PBE+U gives MnNi3Cr8O16 [Pmm2] a formation energy from the elements of -2.1 eV per atom.
PET-MAD-S 1.6 (machine-learned potential) gives MgZn₂S₂Se [Imm2, no. 44] a formation energy from the elements of -1.2 eV per atom.
PET-OMat-S (machine-learned potential) predicts that Al₅P₃Sb₂ [R3m, no. 160] has a formation energy from the elements of -0.4 eV per atom.
PBEsol predicts that Hf₂SnSiO₈ [I4̄m2, no. 119] has a formation energy from the elements of -2.8 eV per atom.
PBE+D3(BJ) gives W₄S₃Se₅ [Cm, no. 8] (ordered Cm structure with 40% unlike-atom pairs) a formation energy from the elements of -0.7 eV per atom.
PET-OMat-S (machine-learned potential) predicts that Sc2Te3 [R-3m] (remark: doubtful: it includes the strain energy of another functional's geometry) has a formation energy from the elements of -1.2 eV per atom.
MACE-MPA-0 (machine-learned potential) gives tetragonal Ruddlesden-Popper Sr₃Hf₂O₇ a formation energy from the elements of -3.4 eV per atom.
PBE predicts that Au3Ag2In2Sn3 [C2/m] has a formation energy from the elements of 0.0 eV per atom.
PBE gives Ba3Ca3InBiO2 [P-4m2] a formation energy from the elements of -1.4 eV per atom.
MACE-MPA-0 (machine-learned potential) gives PtIr₂NiSi₄ [Pm, no. 6] a formation energy from the elements of -0.6 eV per atom.
PBE+D3(BJ) gives SnSiS₄ [P2/m, no. 10] a formation energy from the elements of -0.6 eV per atom.
PET-MAD-S 1.6 (machine-learned potential) gives Sn₅GeSi₄ [R3m, no. 160] a formation energy from the elements of 0.2 eV per atom.
MACE-MPA-0 (machine-learned potential) gives Sc₂PbSnO₆ [R3̄, no. 148] a formation energy from the elements of -2.5 eV per atom.
PBE predicts that Mg₂CdCaS₄ [Cm, no. 8] has a formation energy from the elements of -1.3 eV per atom.
PET-OMat-S (machine-learned potential) gives Cu2CoSnTe4 [C2] a formation energy from the elements of -0.1 eV per atom.
PBE gives Ru₂Co₂Cu₃Al₇ [P4mm, no. 99] a formation energy from the elements of -0.5 eV per atom.